Calculated properties

RPBE run on isolated Mn(ads) on biaxially strained Pt(111) (ε = −3%, compressive) (remark: the same calculation in r2SCAN+rVV10 missed its lab check on metal adatoms) finished: E_b of the adatom relative to the free atom (negative = bound) = -3.440 eV